Calculated properties

## beta-Si3N4, P(Si)–B(Si) center, charge +1, spin 1/2, about C1 symmetry, nucleus: N with 3 Si at 1.74 to 1.75 Å, 2.77 Å from the atom with the most spin
r2SCAN on HSE06 geometries results
¹⁴N quadrupole coupling constant e²qQ/h: -1.32 MHz
Voronoi spin population of the atom: 0.110 electrons

## AlN, N(i), charge +2, spin 1/2, about C1 symmetry, nucleus: N with 4 Al at 1.82 to 1.91 Å, 2.84 Å from the atom with the most spin
r2SCAN on HSE06 geometries results
remark: the sign means little, as η is near 1
¹⁴N quadrupole coupling constant e²qQ/h: 0.35 MHz